We ran r2SCAN on Ge3As2P (space group C2/m) and found that its optical dielectric constant calculated with r2SCAN is 10.28.

We ran r2SCAN on AgZn2AlTe4 (space group I-42m) and found that its optical dielectric constant calculated with r2SCAN is 7.81.

We ran r2SCAN on MgBeSi2As4 (space group I-4) and found that its optical dielectric constant calculated with r2SCAN is 9.39.

We ran r2SCAN on TiGeO4 (space group Cmmm) and found that its optical dielectric constant calculated with r2SCAN is 5.38.

We ran r2SCAN on Ag2MgGeTe4 (space group I-4) and found that its optical dielectric constant calculated with r2SCAN is 9.88.

We ran r2SCAN on Ag2HgGeS4 (space group Pc) and found that its optical dielectric constant calculated with r2SCAN is 7.34.

When Ga2GeSe (space group I-42d) is calculated with r2SCAN, the optical dielectric constant calculated with r2SCAN is 12.30.

When Li3Zn(CO3)(PO4) (space group P2_1) is calculated with r2SCAN, the optical dielectric constant calculated with r2SCAN is 2.61.

When ZnAlSbTe (space group Pmn2_1) is calculated with r2SCAN, the optical dielectric constant calculated with r2SCAN is 9.02.

When HgIn2Se3 (space group Pmma) is calculated with r2SCAN, the optical dielectric constant calculated with r2SCAN is 8.61.

We ran r2SCAN on wurtz-stannite AgCd2GaS4 and found that its optical dielectric constant calculated with r2SCAN is 5.71.

We ran r2SCAN on Sr6ZrO8 (space group Fm-3m) and found that its optical dielectric constant calculated with r2SCAN is 3.39.

When Nd3SbO7 (space group Cmcm) is calculated with r2SCAN, the optical dielectric constant calculated with r2SCAN is 4.11.

When Zn5In2S8 (space group C2) is calculated with r2SCAN, the optical dielectric constant calculated with r2SCAN is 5.56.

We ran r2SCAN on Ba16ZrSn7S32 (space group P1) and found that its optical dielectric constant calculated with r2SCAN is 4.94.

We ran r2SCAN on Ga4SnSb2Te (space group I-42m) and found that its optical dielectric constant calculated with r2SCAN is 15.64.